First-principles data

According to r2SCAN+rVV10, a surface Hf atom (bonded to 6 O, and to O of the adsorbate; 0.8 Å below the adsorbate-free surface's top heavy atom) beside intact adsorbed Si(OEt)4 on bare monoclinic HfO2(-111) (coverage 0.76 per nm²) has a smallest bond length d(Hf–O) of 2.00 Å, a longest Hf–O bond length of 2.31 Å and a bond length between surface Hf and adsorbate O of 2.23 Å.